Computed values

r2SCAN predicts that cleavage through a sheet of In on Rh sites in the (111) plane of rhodium [Fm-3m, no. 225] (Γ_In = 4.0 nm⁻² (1 per 4 primitive 2D cells), cell charge q = 0, cleaved between atomic planes spaced by 2.19 Å) (remark: this method missed its lab check; r2SCAN probably overstates the clean faces' magnetism) has a relaxed ΔW_sep per In atom (bulk-to-surface E_seg, negative if embrittling) of -1.15 eV and a change in relaxed work of separation ΔW_sep/W_sep,0 relative to the pure crystal of -16.2 %.